Task: estimate the RPBE//rev-vdW-DF2 result for H₂O adsorbed on Ru(0001) precovered with 1.3 cod per nm² (1.59 nm² cell, cod: 1,5-cyclooctadiene) (remark: the same calculation in rev-vdW-DF2 missed its lab check on clean surfaces).
Answer: adsorption energy (negative if bound) -0.07 eV

Q: What does r²SCAN+rVV10 give for octafluorocyclobutane adsorbed on θ-TaN(0001), with a full layer of NH in the places of the next N (molecular adsorption, coverage 1.12 nm⁻²) (remark: not checked against measurements; an idealized termination)?
A: The adsorption energy (negative if bound) is -0.38 eV.

Task: estimate the r²SCAN+rVV10 result for RuCp2 adsorbed on α-cristobalite SiO2(101) with 4.9 Si-H per nm² (coverage 0.61 per nm², intact) (remark: not checked against measurements).
Answer: adsorption energy (negative if bound) -0.46 eV

Task: estimate the RPBE-D3//r²SCAN+rVV10 result for pyridine adsorbed on bare Si(111), with adatoms and rest atoms (2×2) (molecular adsorption, coverage 0.65 nm⁻²) (remark: the same calculation in r2SCAN+rVV10 missed its lab check).
Answer: adsorption energy (negative if bound) -1.00 eV

Task: estimate the rev-vdW-DF2//r²SCAN+rVV10 result for Ti(NMe2)4 adsorbed on bare hexagonal La2O3(0001) (molecular adsorption, coverage 0.83 nm⁻²) (remark: not checked against measurements).
Answer: adsorption energy (negative if bound) -1.57 eV

Task: estimate the r²SCAN+rVV10//rev-vdW-DF2 result for Si₂Cl₆ on the Si-terminated CoSi₂(111) surface with a precoverage of 2.7 EtCp per nm² (surface cell area 1.49 nm²) (remark: the same calculation in rev-vdW-DF2 missed its lab check on clean surfaces).
Answer: adsorption energy (negative if bound) -0.46 eV

Q: What does r²SCAN+rVV10//rev-vdW-DF2 give for Mo((CH3)3CN)2Cl2 adsorbed on Mo(110) precovered with 9.1 CO per nm² (surface cell area 1.75 nm²) (remark: the same calculation in rev-vdW-DF2 missed its lab check on clean surfaces; the surface itself rearranges; the layer rearranges into a higher form than its reference, and a lower one may exist; it may split as it lands; a ligand has nearly left the adsorbed molecule)?
A: The adsorption energy (negative if bound) is -3.12 eV.

Q: What does RPBE//rev-vdW-DF2 give for CF3CHCHC(CF3)O adsorbed on Al/Cu-terminated θ-CuAl2(101) (remark: the same calculation in rev-vdW-DF2 missed its lab check; the surface itself rearranges)?
A: The adsorption energy (negative if bound) is -1.03 eV and the formation energy (against H2O(g), CH4(g), HF(g) and H2(g)) is 9.90 eV.

Task: estimate the rev-vdW-DF2 result for (CH3)2NH adsorbed on the clean Re(0001) surface (molecular adsorption, coverage 0.95 nm⁻²) (remark: the same calculation in r2SCAN+rVV10 missed its lab check).
Answer: adsorption energy (negative if bound) -1.34 eV

Q: What does RPBE-D3//r²SCAN+rVV10 give for CoCp(CO)2 adsorbed on bare MgO(100) (coverage 0.71 per nm², intact) (remark: not checked against measurements)?
A: The adsorption energy (negative if bound) is -0.72 eV.

Task: estimate the r²SCAN+rVV10//rev-vdW-DF2 result for SiH3N(CH3)2 adsorbed on Si-terminated PtSi(011) (axes b < a < c) precovered with 3.8 N(CH3)2 per nm² (1.58 nm² cell) (remark: the same calculation in rev-vdW-DF2 missed its lab check on clean surfaces).
Answer: adsorption energy (negative if bound) -0.76 eV and change in adsorption energy from the clean surface (positive if weaker) 0.87 eV

Task: estimate the r²SCAN+rVV10 result for N₂O on unpassivated, bare Pd(111) (molecular adsorption, coverage 0.95 nm⁻²) (remark: this method missed its lab check).
Answer: adsorption energy (negative if bound) -0.41 eV

Q: What does rev-vdW-DF2 give for TiCl4 adsorbed on bare Ag(111) (coverage 0.87 per nm², intact) (remark: the same calculation in r2SCAN+rVV10 missed its lab check)?
A: The adsorption energy (negative if bound) is -0.55 eV.

Task: estimate the RPBE//rev-vdW-DF2 result for WO2Cl2 adsorbed on Si-terminated tetragonal WSi2(112) precovered with 4.8 CH3 per nm² (1.24 nm² cell) (remark: the same calculation in rev-vdW-DF2 missed its lab check on clean surfaces; the surface itself rearranges; the layer rearranges into a higher form than its reference, and a lower one may exist).
Answer: adsorption energy (negative if bound) 1.35 eV

Task: estimate the rev-vdW-DF2 result for NH₃_ad on the rhodium (211) facet already bearing Cp ligands at a surface density of 1.7 nm⁻² (surface cell area 1.78 nm²) (remark: this method missed its lab check on clean surfaces; the search may have missed a lower arrangement of the layer).
Answer: adsorption energy (negative if bound) -1.00 eV

Q: What does rev-vdW-DF2 give for SiH₃Cl on Si-terminated Mo₃Si(110) with 17.7 F atoms per nm² preadsorbed (surface cell area 1.35 nm²) (remark: this method missed its lab check on clean surfaces; the surface itself rearranges)?
A: The adsorption energy (negative if bound) is -0.26 eV.